Calculated properties

compound  system  theory  remark  log10(D [cm²/s]) (q = +1, T = 100 °C)  log10(D [cm²/s]) (q = +1, T = 200 °C)  log10(D [cm²/s]) (q = +1, T = 300 °C)  log10(D [cm²/s]) (q = +1, T = 400 °C)
interstitial H in amorphous InGaZnO4 of low density (5.24 g/cm³)  168-atom sample no. 1  DD-PBE0 + transition-state theory with r2SCAN prefactors  a learned potential made the glass; the activation energy is too high, to judge by measurements  -17.0  -13.6  -11.3  -9.8